Calculated properties

## bilayer of a-SiO$_{2}$ on top of a-InGaZnO$_{4}$, added O atom (bonded to 2 Zn at 1.93 to 2.05 Å and 2 In at 2.13 to 2.23 Å; 6.2 Å into the amorphous InGaZnO4 from the interface) at interstitial O (charge 0; 6.2 Å into the amorphous InGaZnO4 from the interface) in a stack
r2SCAN ΔSCF on HSE06 geometries results
remark: atoms' shifts narrowly missed their lab check; one small model of the interface; includes a wider rearrangement of the stack; atoms move off their sites
ΔE$_{B}$(O 1s) referenced to the average line position inside the a-InGaZnO$_{4}$ layer without the defect: -0.47 eV

## SiO$_{2}$/Si(111), O atom (bonded to 2 Si at 1.62 to 1.64 Å with an angle of 140°; 2.6 Å from the defect's centre; 5.1 Å into the amorphous SiO2 from the other interface) at an O vacancy (charge 0; 5.6 Å into the amorphous SiO2 from the interface) in a stack
HSE06 ΔSCF results
remark: atoms' shifts narrowly missed their lab check; one small model of the interface
ΔE$_{B}$(O 1s) referenced to the average line position inside the a-SiO$_{2}$ layer without the defect: -0.56 eV